Calculated properties

PBEsol predicts that GB diffusion of F in fcc Rh, Σ9 (221)[1-10] symmetric tilt boundary (remark: the same calculation in r2SCAN missed its lab check) has a substitutional F energy relative to the most stable F site there of 0.00 eV, a relative energy of the substitutional F–vacancy pair on Rh sites, referenced to the most stable F state there of 1.07 eV and a relative stability of the F interstitial (energy above the lowest-energy F state there) of 0.39 eV. RPBE gives F diffusion along the Ir(111)/Ta-terminated WC-type TaN(0001) coincidence interface (16:13 coincidence cell, rotation angle 13.9°, TaN strained by 2.7% and 2.7%) (remark: the same calculation in r2SCAN missed its lab check; an idealized interface) a substitutional F energy relative to the most stable F site there of 1.45 eV and a relative stability of the F interstitial (energy above the lowest-energy F state there) of 0.00 eV. PBEsol predicts that F diffusion along the Σ3(111)[1-10] symmetric tilt GB in fcc Ir (remark: the same calculation in r2SCAN missed its lab check) has a substitutional F energy relative to the most stable F site there of 0.00 eV, a relative energy of the substitutional F–vacancy pair on Ir sites, referenced to the most stable F state there of 0.45 eV and a relative stability of the F interstitial (energy above the lowest-energy F state there) of 2.63 eV. r2SCAN gives F diffusion along the Σ3 (110) twist grain boundary in bcc Mo (remark: this method missed its lab check) a substitutional F energy relative to the most stable F site there of 0.11 eV and a relative stability of the F interstitial (energy above the lowest-energy F state there) of 0.00 eV.